Formula	Case	Theory	Remark	Infrared intensity I⊥ (per cell, field perpendicular to the surface plane) [km/mol]
OH-terminated amorphous SiO2 (4.1 OH nm⁻²)	band of the antisymmetric C-H stretch of CH3 bonded to Si (4 modes per cell) at the reacting site after the step O-H* + SiMe3Cl → O-SiMe2Cl* + CH4, 1.5 nm² per periodic cell	rev-vdW-DF2	not checked against measurements; one small patch, and a learned potential made the glass; the product may have lower forms	2.1